monoclinic HfO2 (P21/c), C on O's site next to Lu on Hf's site, charge 0, spin 1/2, on the O site with 3 Hf at a mean 2.08 Å, about C1 symmetry, nucleus: Lu with 6 O at 2.15 to 2.33 Å, part of the defect, 2.86 Å from the atom with the most spin
functional: r2SCAN on HSE06 geometries
remark: the isotropic part lacks core polarization
isotropic ¹⁷⁵Lu hyperfine coupling a: -13.6 MHz
anisotropic ¹⁷⁵Lu hyperfine constant b (A∥ = a + 2b): -1.72 MHz